When C incorporated on the N sublattice in La2NiN2 (I4/mmm, tetragonal) (1 out of 10) is calculated with PBEsol (remark: doubtful: the average over energy may be far from the value at the Fermi level itself, and can even change the other way), the density of electronic states g(E) within roughly 0.4 eV on either side of the Fermi level is 0.506 states/eV per atom.

When a sheet of Ta3TeI7 (P63mc) (2 layers) is calculated with r²SCAN+D3(BJ), the mean distance to the closest neighbouring atom is 2.809 Å, the vertical distance between the top and bottom atoms is 11.04 Å and the mean layer spacing is 7.069 Å.

We ran r²SCAN on a (010) surface slab of TiVO4 (~8 Å thick ({100} of the parent tetragonal lattice), outermost O replaced by Se) and found that its CBM depth below vacuum is 4.77 eV.

When CaFAt (P4/nmm) is calculated with LDA, the hole effective mass (harmonic mean over directions) is 0.661 m_0.

We ran rVV10 on a (10-10) slab of U4ReOsAl6 (P-3m1, trigonal) (film thickness 13.6 Å) and found that its workfunction is 3.88 eV.

We ran r²SCAN on Mo6C5 (C2/m, monoclinic) and found that its ΔHf is -0.01 eV atom⁻¹.

We ran AM05 on Hg incorporated on the In sublattice in InAuZrTe3 (P-1, triclinic) (1 out of 6) (remark: doubtful: it includes the strain energy of another functional's geometry) and found that its substitution energy E_sub is 0.36 eV.

When SrFeRuO6 (P312, trigonal) is calculated with r²SCAN0, the largest single-site spin moment (m_max) is 3.052 μ_B.